According to B2GP-PLYP-D3(BJ)//ωB97X-D3(BJ), the gas-phase dissociative electron attachment e⁻ + GeH3Et → GeH2Et⁻ + H (remark: not checked against measurements) has a thermodynamic threshold energy at 0 K of 2.15 eV.